Simulation summary

Si0.5Ge0.5(100)-(2×1), with one Cl on each dimer atom, etch step (*Ge)2GeCl2 + HCl(g) → (*Ge)GeCl3 + *GeH (HCl breaking the Ge-Ge back bond; once the site has reacted with 1 HCl), at the Ge that starts bonded to Cl at 2.17, Cl at 2.18, Ge at 2.45 and Ge at 2.46 Å, whose 2.46 Å bond breaks, 1.22 nm² cell by transition-state theory on rev-vdW-DF2//r2SCAN+rVV10 (remark: r2SCAN+rVV10 missed its lab check on barriers; includes the strain of a crowded layer; one random arrangement of the alloy) → log10 of the reaction rate per free site in s⁻¹ from the gas phase at 1 Torr and 25 °C -17.6, log10 of the reaction rate per free site in s⁻¹ from the gas phase at 1 Torr and 250 °C -8.9, log10 of the reaction rate per free site in s⁻¹ from the gas phase at 1 Torr and 600 °C -4.1, log10 of the rate constant in s⁻¹ for reaction from the adsorbed state at 25 °C -11.7, log10 of the rate constant in s⁻¹ for reaction from the adsorbed state at 250 °C -2.0
silanol-terminated SiO₂(101) in the α-cristobalite structure, α_OH = 4.9 OH/nm² (single silanols only), reaction O-ZnMe* + H → O-Zn* + CH4 (ligand's removal by a hydrogen atom; following O-H* + ZnMe2 → O-ZnMe* + CH4; the grafted Zn is bonded to one O of the surface), lateral cell area of 1.63 nm² by transition-state theory on HSE06-D3(BJ)//r2SCAN+rVV10 (remark: not checked against measurements) → log10 of the reaction rate per free site in s⁻¹ from the gas at 1 Torr and 100 °C -2.4, log10 of the reaction rate per free site in s⁻¹ from the gas at 1 Torr and 200 °C -0.9, log10 of the reaction rate per free site in s⁻¹ from the gas at 1 Torr and 300 °C 0.2, log10 of the reaction rate per free site in s⁻¹ from the gas at 1 Torr and 400 °C 0.9